DFT results

With harmonic phonons in HSE06 (as a correction to r²SCAN's), we obtain for SrRh₂O₄ [P2₁/m, #11] a HSE06 mean phonon frequency ⟨ω⟩ of 375 1/cm, a HSE06 zero-point energy of 69.7 meV/atom, a HSE06 frequency of the lowest cell-doubling zone-boundary mode (imaginary modes shown as negative) of 39 1/cm, a HSE06 maximum phonon frequency ω_max of 661 1/cm, a HSE06 rms displacement of Sr along one axis at 0 K of 0.0394 Å and an average Sr force constant calculated with the HSE06 hybrid functional of 118 N/m.
Calculations on Mg4W2O9 [C2/c] with harmonic phonons in HSE06 (with PBEsol+U's Born charges) yield a HSE06 mean phonon frequency ⟨ω⟩ of 386 1/cm, a HSE06 zero-point energy of 71.8 meV/atom, a HSE06 frequency of the lowest cell-doubling zone-boundary mode (imaginary modes shown as negative) of 38 1/cm, a HSE06 maximum phonon frequency ω_max of 866 1/cm, a HSE06 rms displacement of Mg along one axis at 0 K of 0.0503 Å and an average Mg force constant calculated with the HSE06 hybrid functional of 159 N/m.